DFT results

compound  symmetry  system  theory  remark  Zr-rich equilibrium activation enthalpy of diffusion via V_Zr, with its most stable site as the zero of energy [eV]  equilibrium activation energy Q for diffusion via Zr vacancies in the B-rich limit, measured from its lowest-energy site [eV]
zirconium boride  P6/mmm  dissolved Cd, chemical-potential range limited by precipitation of the pure elements or by vacancies forming spontaneously, without other compounds as competing phases  PBEsol on r2SCAN geometries  the same calculation in r2SCAN missed its lab check; may not be converged with the cell's size; this route is in doubt  11.94  7.65